DFT results

BiCu2InTe4 (space group P1) by r²SCAN+rVV10 → density 6.77 g/cm³, energy above competing phases 22 meV/atom, cohesive energy 3.17 eV/atom
FeMn3Nb12 (space group Fm-3, #202) by DFT-PBEsol → volume 15.9 Å³ per atom
MoP5Pt3 (space group Pca21, #29) by r²SCAN+rVV10 → density 9.97 g/cm³, energy above competing phases 129 meV/atom, cohesive energy 5.28 eV/atom, states at Fermi level 0.14 per eV per atom
MoSi (space group Pm-3m, #221) by DFT (r2SCAN) (remark: the magnetic order is undecided) → magnetic moment 0.09 μB per atom
AsClTe (space group R3m, #160) by r²SCAN+rVV10 → density 4.87 g/cm³, energy above competing phases 2 meV/atom, cohesive energy 2.70 eV/atom
K2LaO9OsTi2 (space group P-3m1, #164) by r²SCAN+U → density 5.99 g/cm³, energy above competing phases 23 meV/atom
Cu3Ni3Te (space group C2/m, #12) by DFT (r2SCAN) → density 8.40 g/cm³, energy above competing phases 29 meV/atom, cohesive energy 4.02 eV/atom, states at Fermi level 0.67 per eV per atom
N6Ta3Ti (space group C2, #5) by DFT (r2SCAN) → formation energy -1.35 eV per atom
CaB2O4 (space group Pa-3) by DFT (r2SCAN) → formation energy -2.90 eV per atom; vs experiment: CaB2O4 (Pbcn): formation enthalpy -2030.9 kJ/mol (single crystal, 298 K)
Mn2O3S2Y2 (space group I-4m2, #119) by DFT (r2SCAN) → density 4.57 g/cm³, energy above competing phases 91 meV/atom, cohesive energy 5.79 eV/atom
TaFeSi (space group Ama2) by DFT (r2SCAN) → magnetic moment 0.00 μB per atom
CaK2Sc2Te5 (space group R3m, #160) by DFT (r2SCAN) → bulk modulus 32 GPa